First-principles data

## 4H-SiC, magnesium–aluminum defect pair (Mg_Si–Al_Si), 4H polytype, charge 0, spin 3/2, on the hexagonal site of Si and the quasi-cubic site of Si, about Cs symmetry, nucleus: C with 2 Si at 1.83 Å, 1 Al at 1.96 Å and 1 Mg at 2.10 Å, with the most spin
r2SCAN on HSE06 geometries results
remark: in a test radical the isotropic part was over 25% off the all-electron value
isotropic ¹³C hyperfine coupling constant: 24.9 MHz
¹³C anisotropic hyperfine parameter b (A∥ = a + 2b): 16.0 MHz

## C (Fd-3m), Tc on C's site, charge 0, spin 1/2, about D2d symmetry, nucleus: C with 4 C at 1.54 to 1.56 Å, 2.96 Å from the atom with the most spin, mean of 8 alike
HSE06 results
isotropic ¹³C hyperfine coupling constant: -1.10 MHz
¹³C anisotropic hyperfine parameter b (A∥ = a + 2b): 0.67 MHz
Voronoi spin population of the atom: 0.000 electrons
l = 1 component of the spin population in the atom's PAW sphere: -0.001 electrons